Task: estimate the PBE result for B2 RuAl (space group Pm-3m).
Answer: D(E) averaged from about 0.2 eV below to about 0.2 eV above EF 0.820 states/eV per atom and average Fermi velocity 5.413 10⁵ m/s

Q: What does PBE give for WAl₃ (space group I4/mmm, #139)?
A: The D(E) averaged from about 0.2 eV below to about 0.2 eV above EF is 0.653 states/eV per atom and the average Fermi velocity is 3.990 10⁵ m/s.